DFT results

When a surface Ru atom (bonded to H, 6 Al and 4 Ru; level with the adsorbate-free surface's top heavy atom) beside reacted RuCp2 (split into C10H9Ru (on Al and Ru) and H (on Ru)) on bare RuAl(110) (coverage 1.00 per nm²) is calculated with PBEsol ΔSCF on r²SCAN+rVV10 geometries (remark: its lab check passed, but had no case like this; other products may be lower), the Ru 3d5/2 binding energy shift relative to the substrate peak is -0.08 eV.